{"formula": "CsCuGeS4", "sg": "P42/mnm", "xc": "r2SCAN", "density [g/cc]": 2.89, "formation energy with respect to competing phases [meV per atom]": 67, "cohesive energy (E_coh) [eV atom⁻¹]": 3.53}
{"formula": "Cu3NiO6", "sg": "R-3", "xc": "r2SCAN+U", "density [g/cc]": 5.95, "formation energy with respect to competing phases [meV per atom]": 117, "DOS at EF [per eV per atom]": 0.21}
{"formula": "Ba2SrGe2", "sg": "R-3", "xc": "r2SCAN", "density [g/cc]": 4.59, "formation energy with respect to competing phases [meV per atom]": 49, "cohesive energy (E_coh) [eV atom⁻¹]": 3.36, "DOS at EF [per eV per atom]": 0.54}
{"formula": "CoGa2VTe6", "sg": "C2/m", "xc": "r2SCAN+rVV10", "density [g/cc]": 6.14, "cohesive energy (E_coh) [eV atom⁻¹]": 3.43, "DOS at EF [per eV per atom]": 0.304}
{"formula": "hafnium carbonate", "sg": "Pa-3", "xc": "r2SCAN+rVV10", "density [g/cc]": 4.14, "formation energy with respect to competing phases [meV per atom]": 17, "cohesive energy (E_coh) [eV atom⁻¹]": 6.55}
{"formula": "CsMn2SbBr2", "sg": "P222", "xc": "r2SCAN+rVV10", "density [g/cc]": 4.72, "formation energy with respect to competing phases [meV per atom]": 88, "cohesive energy (E_coh) [eV atom⁻¹]": 3.26, "DOS at EF [per eV per atom]": 0.01}
{"formula": "Y4Zr3O12", "sg": "P-1", "xc": "r2SCAN", "density [g/cc]": 5.41, "formation energy with respect to competing phases [meV per atom]": -13, "cohesive energy (E_coh) [eV atom⁻¹]": 7.40}
{"formula": "TiWSn2", "sg": "P3m1", "xc": "r2SCAN", "density [g/cc]": 8.23, "formation energy with respect to competing phases [meV per atom]": 119, "cohesive energy (E_coh) [eV atom⁻¹]": 4.86, "DOS at EF [per eV per atom]": 0.33}
{"formula": "cupric oxide", "sg": "P3121", "xc": "r2SCAN+U", "density [g/cc]": 6.81, "formation energy with respect to competing phases [meV per atom]": 81, "experiment": "CuO (C2/c): density 6.49 g/cm³"}
{"formula": "CuNbCO5", "sg": "P21/c", "xc": "r2SCAN+rVV10", "density [g/cc]": 4.85, "cohesive energy (E_coh) [eV atom⁻¹]": 5.93}
{"formula": "V4Si", "sg": "Cmmm", "xc": "r2SCAN", "density [g/cc]": 5.92, "formation energy with respect to competing phases [meV per atom]": 49, "cohesive energy (E_coh) [eV atom⁻¹]": 5.04, "DOS at EF [per eV per atom]": 1.08}
{"formula": "Zr2PON", "sg": "P63mc", "xc": "r2SCAN+rVV10", "density [g/cc]": 5.62, "formation energy with respect to competing phases [meV per atom]": 14, "cohesive energy (E_coh) [eV atom⁻¹]": 6.91}
{"formula": "LaTh2As3Te", "sg": "P212121", "xc": "r2SCAN+rVV10", "density [g/cc]": 8.45, "formation energy with respect to competing phases [meV per atom]": 85, "cohesive energy (E_coh) [eV atom⁻¹]": 5.65}
{"formula": "Co2IrSn", "sg": "P-3", "xc": "r2SCAN", "density [g/cc]": 11.63, "formation energy with respect to competing phases [meV per atom]": 208, "cohesive energy (E_coh) [eV atom⁻¹]": 4.88, "DOS at EF [per eV per atom]": 0.63}
{"formula": "CoZnB", "sg": "Cmcm", "xc": "r2SCAN", "density [g/cc]": 7.64, "formation energy with respect to competing phases [meV per atom]": 79, "cohesive energy (E_coh) [eV atom⁻¹]": 4.24, "DOS at EF [per eV per atom]": 0.29}
{"formula": "Na2HgSiO4", "sg": "Pc", "xc": "r2SCAN", "density [g/cc]": 5.04, "formation energy with respect to competing phases [meV per atom]": 42, "cohesive energy (E_coh) [eV atom⁻¹]": 4.30}
{"formula": "ZrTiVO6", "sg": "Pca21", "xc": "r2SCAN+U", "density [g/cc]": 5.01, "formation energy with respect to competing phases [meV per atom]": 23}
{"formula": "Co3WN5", "sg": "Cm", "xc": "r2SCAN", "density [g/cc]": 7.49, "formation energy with respect to competing phases [meV per atom]": 154, "cohesive energy (E_coh) [eV atom⁻¹]": 5.13, "DOS at EF [per eV per atom]": 0.27}
{"formula": "Ti2CuZn3", "sg": "P63/mmc", "xc": "r2SCAN", "density [g/cc]": 6.84, "formation energy with respect to competing phases [meV per atom]": -7, "cohesive energy (E_coh) [eV atom⁻¹]": 3.21, "DOS at EF [per eV per atom]": 0.47}
{"formula": "Co5Ni4C", "sg": "Immm", "xc": "r2SCAN", "density [g/cc]": 8.69, "cohesive energy (E_coh) [eV atom⁻¹]": 4.86, "DOS at EF [per eV per atom]": 0.658}
{"formula": "silicon monoselenide", "sg": "C2", "xc": "r2SCAN+rVV10", "density [g/cc]": 3.81, "formation energy with respect to competing phases [meV per atom]": 46, "cohesive energy (E_coh) [eV atom⁻¹]": 4.09}
{"formula": "BiCu3SnS4", "sg": "P1", "xc": "r2SCAN+rVV10", "density [g/cc]": 5.73, "formation energy with respect to competing phases [meV per atom]": 30, "cohesive energy (E_coh) [eV atom⁻¹]": 3.77, "DOS at EF [per eV per atom]": 0.43}
{"formula": "Ag2Hg2GeO5", "sg": "C2", "xc": "r2SCAN+rVV10", "density [g/cc]": 8.48, "formation energy with respect to competing phases [meV per atom]": 31, "cohesive energy (E_coh) [eV atom⁻¹]": 3.39}
{"formula": "Mg3SiPN5", "sg": "P21", "xc": "r2SCAN+rVV10", "density [g/cc]": 3.14, "formation energy with respect to competing phases [meV per atom]": 10, "cohesive energy (E_coh) [eV atom⁻¹]": 5.04}
{"formula": "Zn3Si7P6", "sg": "P-42m", "xc": "LAK", "density [g/cc]": 3.04, "formation energy with respect to competing phases [meV per atom]": 28}
{"formula": "CuSiO", "sg": "C2", "xc": "r2SCAN", "density [g/cc]": 4.67, "formation energy with respect to competing phases [meV per atom]": 91, "cohesive energy (E_coh) [eV atom⁻¹]": 5.25, "DOS at EF [per eV per atom]": 0.14}
{"formula": "IrTaNbO7", "sg": "P21/c", "xc": "r2SCAN+rVV10", "density [g/cc]": 8.45, "formation energy with respect to competing phases [meV per atom]": 21}
{"formula": "MgAl2Se4", "sg": "I-4", "xc": "r2SCAN", "density [g/cc]": 3.66, "formation energy with respect to competing phases [meV per atom]": -29, "cohesive energy (E_coh) [eV atom⁻¹]": 3.88}
{"formula": "WMoS8", "sg": "P1", "xc": "r2SCAN+D4", "density [g/cc]": 3.81, "formation energy with respect to competing phases [meV per atom]": 21}
{"formula": "CdHf2O5", "sg": "Cc", "xc": "r2SCAN", "density [g/cc]": 8.69, "formation energy with respect to competing phases [meV per atom]": 56, "cohesive energy (E_coh) [eV atom⁻¹]": 6.61}
{"formula": "Al(IO3)F2", "sg": "P63", "xc": "r2SCAN", "density [g/cc]": 3.52, "formation energy with respect to competing phases [meV per atom]": 61, "cohesive energy (E_coh) [eV atom⁻¹]": 4.11}
{"formula": "V3Fe3Sn4", "sg": "C2/m", "xc": "r2SCAN", "density [g/cc]": 7.74, "formation energy with respect to competing phases [meV per atom]": 95, "cohesive energy (E_coh) [eV atom⁻¹]": 4.11, "DOS at EF [per eV per atom]": 0.58}